Relaxed structures from a DFT study of ZrCl4 adsorbed on Pt(111), with a quarter layer of O in fcc hollows (2×2)

They can include metastable forms and reference structures, such as a clean host or a free molecule. Learned potentials proposed many of the starting structures, and made any amorphous part.

A slab (Cl4O4Pt64Zr), relaxed in r2SCAN+rVV10 with the first 32 atoms held:
73
Lattice="11.1024 0 0 -5.5512 9.615 0 0 0 29" pbc="T T F"
Pt 0 1.603 5
Pt 2.776 1.603 5
Pt 5.551 1.603 5
Pt 8.327 1.603 5
Pt -1.388 4.006 5
Pt 1.388 4.006 5
Pt 4.163 4.006 5
Pt 6.939 4.006 5
Pt -2.776 6.41 5
Pt 0 6.41 5
Pt 2.776 6.41 5
Pt 5.551 6.41 5
Pt -4.163 8.814 5
Pt -1.388 8.814 5
Pt 1.388 8.814 5
Pt 4.163 8.814 5
Pt 1.388 0.801 7.266
Pt 4.163 0.801 7.266
Pt 6.939 0.801 7.266
Pt 9.715 0.801 7.266
Pt 0 3.205 7.266
Pt 2.776 3.205 7.266
Pt 5.551 3.205 7.266
Pt 8.327 3.205 7.266
Pt -1.388 5.609 7.266
Pt 1.388 5.609 7.266
Pt 4.163 5.609 7.266
Pt 6.939 5.609 7.266
Pt -2.776 8.012 7.266
Pt 0 8.012 7.266
Pt 2.776 8.012 7.266
Pt 5.551 8.012 7.266
Pt -1.366 2.387 9.49
Pt 4.199 2.393 9.487
Pt -2.764 4.8 9.496
Pt 0.026 4.797 9.49
Pt 2.815 4.79 9.523
Pt 5.572 4.787 9.521
Pt -4.135 7.202 9.522
Pt 1.423 7.186 9.496
Pt -5.518 9.589 9.523
Pt -2.748 9.589 9.488
Pt 0.027 9.6 9.482
Pt 2.816 9.597 9.496
Pt 1.392 2.402 9.604
Pt 6.987 2.39 9.621
Pt -1.353 7.176 9.621
Pt 4.198 7.191 9.63
Pt 2.731 1.629 11.74
Pt -1.358 3.989 11.746
Pt 1.433 8.788 11.735
Pt 0.042 1.625 11.837
Pt 5.661 1.595 11.784
Pt 1.389 3.958 11.837
Pt 4.21 3.97 11.823
Pt -1.327 8.721 11.785
Pt -4.109 8.791 11.823
Pt 8.329 1.603 11.857
Pt 6.994 3.928 11.866
Pt -2.68 6.4 11.866
Pt 0 6.409 11.858
Pt 2.861 6.429 11.872
Pt 5.545 6.413 11.864
Pt 4.189 8.73 11.872
O 9.748 0.77 13.011
O 1.431 5.595 13.011
O 6.99 5.578 13.005
O 4.172 0.796 13.086
Cl 4.18 3.715 14.259
Cl -3.902 8.945 14.258
Zr 2.914 1.524 14.597
Cl 0.916 2.676 15.117
Cl 4.007 0.891 16.552

A slab (O4Pt64), relaxed in r2SCAN+rVV10 with the first 32 atoms held:
68
Lattice="11.1024 0 0 -5.5512 9.615 0 0 0 25" pbc="T T F"
Pt 0 1.603 5
Pt 2.776 1.603 5
Pt 5.551 1.603 5
Pt 8.327 1.603 5
Pt -1.388 4.006 5
Pt 1.388 4.006 5
Pt 4.163 4.006 5
Pt 6.939 4.006 5
Pt -2.776 6.41 5
Pt 0 6.41 5
Pt 2.776 6.41 5
Pt 5.551 6.41 5
Pt -4.163 8.814 5
Pt -1.388 8.814 5
Pt 1.388 8.814 5
Pt 4.163 8.814 5
Pt 1.388 0.801 7.266
Pt 4.163 0.801 7.266
Pt 6.939 0.801 7.266
Pt 9.715 0.801 7.266
Pt 0 3.205 7.266
Pt 2.776 3.205 7.266
Pt 5.551 3.205 7.266
Pt 8.327 3.205 7.266
Pt -1.388 5.609 7.266
Pt 1.388 5.609 7.266
Pt 4.163 5.609 7.266
Pt 6.939 5.609 7.266
Pt -2.776 8.012 7.266
Pt 0 8.012 7.266
Pt 2.776 8.012 7.266
Pt 5.551 8.012 7.266
Pt 5.595 0.001 9.529
Pt -1.328 2.361 9.499
Pt 4.223 2.372 9.498
Pt -2.742 4.759 9.545
Pt 0.071 4.777 9.496
Pt 5.614 4.772 9.513
Pt -4.113 7.173 9.497
Pt 1.433 7.18 9.492
Pt -5.508 9.583 9.514
Pt -2.726 9.582 9.484
Pt 2.824 9.576 9.498
Pt 1.418 2.385 9.575
Pt 7.015 2.376 9.605
Pt 2.85 4.765 9.56
Pt -1.334 7.143 9.575
Pt 4.213 7.18 9.604
Pt -1.243 3.961 11.727
Pt 2.877 1.507 11.777
Pt 8.356 1.562 11.795
Pt 4.177 3.979 11.766
Pt 0.009 6.398 11.842
Pt 5.573 6.406 11.825
Pt 1.449 8.742 11.759
Pt -4.064 8.774 11.757
Pt -1.323 8.771 11.809
Pt 5.58 1.4 11.896
Pt 0.164 1.577 11.868
Pt 1.467 3.854 11.888
Pt 7.141 3.916 11.911
Pt -2.627 6.446 11.852
Pt 2.884 6.427 11.868
Pt 4.244 8.708 11.877
O 9.792 0.759 12.982
O 5.559 3.105 12.953
O 1.454 5.561 12.98
O 7.031 5.644 12.989

A slab (Cl4O4Pt64Zr), relaxed in rev-vdW-DF2 with the first 32 atoms held:
73
Lattice="11.1835 0 0 -5.5917 9.6852 0 0 0 29.2117" pbc="T T F"
Pt 0 1.615 5.037
Pt 2.796 1.615 5.037
Pt 5.591 1.615 5.037
Pt 8.388 1.615 5.037
Pt -1.398 4.035 5.037
Pt 1.398 4.035 5.037
Pt 4.193 4.035 5.037
Pt 6.99 4.035 5.037
Pt -2.796 6.457 5.037
Pt 0 6.457 5.037
Pt 2.796 6.457 5.037
Pt 5.592 6.457 5.037
Pt -4.193 8.878 5.037
Pt -1.398 8.878 5.037
Pt 1.398 8.878 5.037
Pt 4.193 8.878 5.037
Pt 1.398 0.807 7.319
Pt 4.193 0.807 7.319
Pt 6.99 0.807 7.319
Pt 9.786 0.807 7.319
Pt 0 3.228 7.319
Pt 2.796 3.228 7.319
Pt 5.592 3.228 7.319
Pt 8.388 3.228 7.319
Pt -1.398 5.65 7.319
Pt 1.398 5.65 7.319
Pt 4.193 5.65 7.319
Pt 6.99 5.65 7.319
Pt -2.796 8.07 7.319
Pt 0 8.07 7.319
Pt 2.796 8.07 7.319
Pt 5.592 8.07 7.319
Pt -1.354 2.394 9.548
Pt -2.754 4.828 9.543
Pt 0.048 4.831 9.548
Pt 5.621 4.831 9.549
Pt -4.165 7.256 9.55
Pt 2.841 0.001 9.61
Pt 4.216 2.39 9.603
Pt 7.043 2.413 9.644
Pt 2.822 4.841 9.561
Pt -1.363 7.237 9.646
Pt 1.428 7.276 9.583
Pt -5.569 9.672 9.565
Pt 2.801 9.661 9.586
Pt 1.426 2.41 9.666
Pt 4.226 7.253 9.678
Pt 0.006 9.672 9.697
Pt -1.328 4.008 11.806
Pt 4.239 4.032 11.809
Pt -4.145 8.858 11.816
Pt 0.113 1.63 11.907
Pt 5.644 1.636 11.944
Pt 8.421 1.649 11.873
Pt 1.449 3.953 11.901
Pt 7.053 3.981 11.862
Pt -2.707 6.445 11.857
Pt -0.006 6.44 11.871
Pt 2.899 6.461 11.94
Pt 5.593 6.47 11.926
Pt 4.258 8.808 11.937
Pt 2.866 1.587 12.012
Pt -1.351 8.864 12.027
Pt 1.464 8.859 11.965
O 9.85 0.792 13.077
O 1.451 5.622 13.071
O 7.042 5.623 13.066
O 5.844 2.009 13.924
Cl 2.736 1.669 14.447
Cl -1.846 8.128 14.353
Cl 1.516 8.797 14.401
Zr 5.042 0.585 14.835
Cl 5.25 0.911 17.148

A slab (Cl4O4Pt64Zr), relaxed in vdW-DF2 with the first 32 atoms held:
73
Lattice="11.6431 0 0 -5.8215 10.0832 0 0 0 30.4123" pbc="T T F"
Pt 0 1.681 5.244
Pt 2.911 1.681 5.244
Pt 5.821 1.681 5.244
Pt 8.732 1.681 5.244
Pt -1.456 4.201 5.244
Pt 1.456 4.201 5.244
Pt 4.366 4.201 5.244
Pt 7.277 4.201 5.244
Pt -2.911 6.722 5.244
Pt 0 6.722 5.244
Pt 2.911 6.722 5.244
Pt 5.821 6.722 5.244
Pt -4.366 9.243 5.244
Pt -1.456 9.243 5.244
Pt 1.456 9.243 5.244
Pt 4.366 9.243 5.244
Pt 1.456 0.84 7.62
Pt 4.366 0.84 7.62
Pt 7.277 0.84 7.62
Pt 10.188 0.84 7.62
Pt 0 3.361 7.62
Pt 2.911 3.361 7.62
Pt 5.821 3.361 7.62
Pt 8.732 3.361 7.62
Pt -1.456 5.882 7.62
Pt 1.456 5.882 7.62
Pt 4.366 5.882 7.62
Pt 7.277 5.882 7.62
Pt -2.911 8.402 7.62
Pt 0 8.402 7.62
Pt 2.911 8.402 7.62
Pt 5.821 8.402 7.62
Pt -1.401 2.481 9.933
Pt -2.861 5.022 9.934
Pt 0.065 5.028 9.936
Pt 5.86 5.028 9.94
Pt -4.331 7.546 9.942
Pt 2.959 0.001 9.992
Pt 4.396 2.482 9.995
Pt 7.34 2.5 10.036
Pt 2.94 5.044 9.955
Pt -1.407 7.529 10.023
Pt 1.497 7.574 9.993
Pt 2.923 10.044 9.993
Pt -5.802 10.063 9.96
Pt 1.497 2.5 10.06
Pt 4.412 7.543 10.07
Pt 0.024 10.067 10.077
Pt -1.354 4.162 12.277
Pt 4.43 4.199 12.282
Pt -4.302 9.198 12.296
Pt 0.181 1.699 12.423
Pt 5.88 1.672 12.417
Pt 8.764 1.729 12.369
Pt 1.534 4.054 12.415
Pt 7.365 4.092 12.36
Pt -2.759 6.733 12.366
Pt -0.029 6.708 12.386
Pt 3.014 1.621 12.512
Pt 3.086 6.73 12.488
Pt 5.813 6.741 12.475
Pt 4.463 9.111 12.486
Pt -1.383 9.225 12.461
Pt 1.573 9.183 12.472
O 10.276 0.82 13.495
O 1.526 5.834 13.482
O 7.372 5.836 13.482
O 6.029 1.933 14.456
Cl 1.56 9.182 15.045
Cl 2.928 1.696 15.104
Cl -1.837 8.513 15.09
Zr 5.268 0.588 15.555
Cl 5.598 1.097 17.854
